* BaAu2ZnSn (space group I-4m2): r2SCAN free-carrier plasma frequency 4.48 eV, root mean square (RMS) electron velocity on the Fermi surface 7.04 ×10⁵ m/s, resistivity–mean free path product (ρλ) 18.6 ×10⁻¹⁶ Ω m², lowest Drude plasma frequency 3.67 eV, plasma frequency along the direction where it is highest 4.83 eV, ρλ product along the best axis 15.4 ×10⁻¹⁶ Ω m²
* Ca2Ni3RhGa4 (space group P-4m2): r2SCAN density of states at the Fermi energy 0.44 per eV per atom
* Hf6AuAl2 (space group P-62m): r2SCAN C11 217 GPa, C12 94.0 GPa, C13 82.4 GPa, C33 202 GPa, C44 84.7 GPa
* Ti2PdPtCu2Ga2 (space group P-4m2): r2SCAN abs. cross section per particle volume (small sphere in water, 400–700 nm) 11 μm²/μm³, abs. cross section per particle volume (small sphere in water, 700–1350 nm) 4.2 μm²/μm³
* DyFe6Ge6 (space group Cmcm): r2SCAN net magnetic moment excluding 4f moments 0.00 μB per formula unit
* Ba2TiPoO6 (space group Fm-3m): r2SCAN electron effective mass mn* (density of states) 4.4 m_e, Nc at 300 K 2.3e+20 cm^-3, energy separation to the next conduction band 0.10 eV, hole effective mass mh* 0.43 m_e, hole DOS effective mass 1.1 m_e, valence-band effective DOS at 300 K 2.8e+19 cm^-3
* Cs3Sn2Br7 (space group I4/mmm): r2SCAN+rVV10 centre of gravity of the occupied Br 4p states with respect to the top of the valence band -3.46 eV
* Bi5Ga3Cl12 (space group R-3c): r2SCAN shifted to the HSE06 gap with spin–orbit coupling theoretical excess of the optical onset over the energy gap 0.01 eV, threshold energy for direct absorption of 10 per micrometer 2.90 eV, optical absorption coefficient for vertical transitions at a wavelength of 589 nm 9.0 per μm, ideal solar cell efficiency η (thickness L = 0.5 μm, direct absorption) 13.4 %
* TlYCrBr6 (space group C2): HSE06 theoretical Eg^dir 2.91 eV, theoretical band-gap energy (incl. SOC) 2.87 eV
* Zr2NiAl (space group P21/m): r2SCAN average interband dielectric loss factor ε″ over the 800–2500 nm band 40
* Sr2CoSbO6 (space group P21/c): r2SCAN+U E_f -2.29 eV atom⁻¹
* AcPdTaO6 (space group P-31c): r2SCAN occupation n_4d per Pd atom 7.9, centre of gravity of the occupied Pd 4d states with respect to the top of the valence band -3.45 eV, occupation n_6d per Ac atom 0.9, centre of gravity of the occupied Ac 6d states with respect to the top of the valence band -3.04 eV, occupation n_5f per Ac atom 0.4, centre of gravity of the occupied Ac 5f states with respect to the top of the valence band -2.35 eV